Calculated properties

formula; symmetry; case; functional; result
Nb7Cu; I4/mmm; +5.4% shear strain between [001] and [100]; DFT-PBEsol; "density of states N(E) averaged over approximately E_F ± 0.2 eV 1.030 states/eV per atom; E(ε) − E(0) 7.594 meV atom⁻¹; shearing stress (τ) 2.452 GPa"
Cr3FeCo4; P21/m; -; MEAM (force field); "G_H 45.66 GPa; VRH Young's modulus 126.9 GPa; highest Γ-point phonon frequency of the simulation cell 263.7 cm-1; relative energy vs. Fmm2 ordering 0.175 meV atom⁻¹; Poisson's ratio (Hill) 0.389; v_L (polycrystal) 5.552 km s⁻¹"
Mg2Pt4B; Cmmm; at 6 GPa; DFT (r2SCAN); "a 4.132 Å; unit-cell parameter b 11.77 Å; lattice parameter c 4.160 Å; density ρ 13.79 g/cc; average nearest-neighbor distance 2.277 Å; distance from boron to the closest atom in its first coordination shell 2.066 Å"
Sc2FeTl4Sn2; I4/mmm; on the lattice of Sc2FeAl4Sn2; DFT-PBEsol; "average nearest-neighbor distance 2.568 Å; average of the 3 shortest interatomic distances from the Tl site 2.634 Å"
FeHf2Si2; Immm; -; DFT-PBEsol; min. optical phonon freq. at Γ (imag. as negative) 135.4 cm-1
KLiTlAs; R3m; on the lattice of KLiTlSb; DFT-PBEsol; bulk modulus B 10 GPa
MoNi9Bi2; P4/mmm; -; MACE-MPA-0 (machine-learned potential); "elastic tensor component C44 51.58 GPa; Poisson's ratio (Hill) 0.329; v_L (polycrystal) 4.536 km s⁻¹; polycrystalline transverse sound velocity 2.290 km s⁻¹; Debye temperature from elastic constants 323.0 K"
C14H20CuF12N2O2; P2/c; at 1.5 GPa; rVV10; net spin moment 0.02 Bohr magnetons per atom